Calculated properties

Q: What does r²SCAN give for ZrRhSb (space group F-43m) (remark: signs depend on the cell's orientation)?
A: The electronic term of the EO tensor element r41 is 0.57 pm/V.

Q: What does r2SCAN+U give for MgMnSnO4 (space group Imma) (remark: without LO-TO splitting)?
A: The top zone-centre optical mode is 625 cm-1.

Task: estimate the r2SCAN+U result for CuCoGaO4 (space group Imma).
Answer: F_vib including zero-point energy at 50 K 68 meV/atom, F_vib including zero-point energy at 100 K 67 meV/atom, F_vib including zero-point energy at 200 K 60 meV/atom, F_vib including zero-point energy at 298 K 46 meV/atom, F_vib including zero-point energy at 600 K -34 meV/atom and F_vib including zero-point energy at 1000 K -194 meV/atom

Task: estimate the r²SCAN result for rhombohedral tetraaluminium tricarbide.
Answer: highest polar LO phonon frequency 874 cm-1

Task: estimate the r2SCAN+SOC result for holes in chalcopyrite-type zinc silicon diphosphide.
Answer: (S²σ/τ)_max at T = 300 K 17 ×10¹⁰ W/(m K² s), (S²σ/τ)_max at T = 600 K 50 ×10¹⁰ W/(m K² s) and (S²σ/τ)_max at T = 900 K 87 ×10¹⁰ W/(m K² s)

Q: What does r²SCAN give for Ba2LaCu5S6 (space group C2/m) (at T = 300 K)?
A: The ω at 50% κph accumulation is 36 cm-1 and the ω at 90% κph accumulation is 94 cm-1.

Q: What does r2SCAN and HSE06 give for PbCu3V2O8Cl2 (space group Ibam)?
A: The εs is 15.2.

Q: What does r²SCAN give for Pb2OF2 (space group P42/nmc) (remark: without LO-TO splitting)?
A: The top zone-centre optical mode is 482 cm-1.

Task: estimate the r²SCAN result for Sn3GeO8 (space group Immm).
Answer: direction-averaged coefficient of linear thermal expansion (CLTE) at 300 K 4.4 10⁻⁶/K, mean coefficient of linear thermal expansion from 300 to 1000 K 5.8 10⁻⁶/K, full-QHA average linear expansion coefficient α at 300 K 4.5 10⁻⁶/K, thermodynamic Gruneisen parameter (300 K) 1.01, thermal pressure coefficient at 300 K 2.7 MPa/K and zero-point lattice expansion ΔV/V 0.66 % of volume

Task: estimate the r2SCAN+SOC result for diindium pentatelluride(I) (space group Cc) (remark: The undoped crystal's own electrons and holes change the coefficient by 10 μV/K or more up to 10¹⁸ per cm³ at 900 K, and the second set's often at heavier doping and lower temperature too. Those values hang on the gap, and on giving electrons and holes the same relaxation time. r2SCAN usually makes a gap too narrow. HSE06 gives these bands a gap of 1.22 eV).
Answer: Seebeck coefficient α at 600 K without doping -248 μV/K and Seebeck coefficient α at 900 K without doping -182 μV/K

Q: What does r²SCAN give for aluminium orthovanadate (AlVO4) (space group Cmcm) (at T = 600 K)?
A: The κL ∥ a (within one 100 nm grain) is 8.3 W/(m K), the lattice thermal conductivity along the b axis within a single 100 nm grain is 7.2 W/(m K) and the intragrain lattice thermal conductivity along c for a grain size of 100 nm is 7.7 W/(m K).

Task: estimate the r²SCAN result for Gd2GeO5 (space group Pnma) (at 600 K).
Answer: median mean free path (MFP) of heat-conducting phonons 34 nm, median vg (heat carriers) 2.9 km/s and τ_median of heat-conducting phonons 10 ps